Computed values

Task: estimate the TASK result for MgAg2Zn (Fm-3m) (remark: not checked against measurements).
Answer: G/A (ballistic) across (001) 0.841 ×10¹⁵ S/m², G/A (ballistic) across (110) 0.825 ×10¹⁵ S/m², G/A (ballistic) across (111) 0.861 ×10¹⁵ S/m² and mean ballistic G/A, averaged over all planes 0.841 ×10¹⁵ S/m²

Task: estimate the DFT (r2SCAN) result for Si substituting for Ti at the coincidence interface of C54 TiSi2(001) with Ta-terminated WC-type TaN(0001) (one antisite atom per 1.38 nm², matched at 7:19 surface cells, rotated by 4.2°, TaN strained by -1.2% and -1.8%, with a the shortest axis and c the longest) (remark: this method missed its lab check; an idealized interface, with no sites tried inside the TaN; the host has moments that may be an artifact; the conductor would break within itself first).
Answer: ΔW_sep per antisite (Rice–Wang), antisite on the TiSi2 fracture surface, negative if embrittling -0.56 eV and areal change in work of separation, antisite atom on the TiSi2 fracture surface -0.07 J m-2